When BaSr2Au3In9 [Fmm2] is calculated with DFT-HSE06 (remark: doubtful: it includes the strain energy of another functional's geometry), the E_f is -0.51 eV atom⁻¹.
When the (101) surface of Sr4Zn [I4/m] (11.2 Å film) is calculated with DFT-r2SCAN, the surface energy per unit area is 0.54 J/m2.
When a neutral N vacancy (next to 3 Ta, 1 Ti and 2 Zr) in ZrTiTa2N4 [Pmm2] (32-atom cell) is calculated with r²SCAN+SOC, the average DOS within approximately ±0.4 eV of the Fermi level is 0.360 states/eV per atom.
When a Ge_Al center in Mg6ZnAl [P-6m2] (substitution level 1/6) is calculated with DFT-r2SCAN, the ΔE_sub is -0.31 eV.